When a 2D sheet of monoclinic Mo₂WS₃Se₃ (Cm, No. 8) (1-layer) is calculated with PBE+D3(BJ), the hole mass (harmonic mean over directions) is 0.582 m_e.

We ran DFT (PBEsol) on rhombohedral NbTaNa₂O₆ (R3, No. 146) (remark: doubtful) and found that its hole mass (harmonic mean over directions) is 4.643 m_e.